- CuIn in I4/m: HISS calculated band gap 0.00 eV